First-principles data

When the As_Ga× defect (site 1 of 7) in Ga₇P₃As₄ (space group No. 160) (42-atom cell) is calculated with HSE12s, the calculated width of the largest electronic gap close to E_F is 0.659 eV and the calculated energy gap between occupied and unoccupied states is 0.659 eV. We ran DFT-PBEsol on TiPdZn₂ (space group No. 216) and found that its cell volume per atom is 14 A^3/atom. We ran DFT-PBEsol on the Va_Rh× defect in Nb₂Ir₉Rh (space group No. 123) (48-atom cell, from the pure elements) and found that its defect formation enthalpy ΔH_f is 1.7 eV. We ran r2SCAN+D3(BJ)-ATM on the Br_S defect (site 1 of 3) in LiBa₂AlS₄ (space group No. 11) (1 in 16) and found that its energy of substitution is 1.4 eV. When the HfMnO₄(010) surface (space group No. 13) (10.3 Å film) is calculated with DFT-HSE06 (remark: not the ground state), the maximum spin magnetic moment on a single atom is 2.664 μB. When CoPtIr₂Ge₂Si₆ (space group No. 6) is calculated with DFT-r2SCAN, the cell volume per atom is 15 A^3/atom. When the YO₂(010) surface (space group No. 12) (9.3 Å film) is calculated with DFT (LDA) (remark: doubtful: it includes the strain energy of another functional's geometry), the surface energy per unit area is 1.6 J m-2. We ran DFT-PBEsol on the BaCaO₂(010) surface (space group No. 62) (9.2 Å film) and found that its surface energy per unit area is 1.0 J m-2.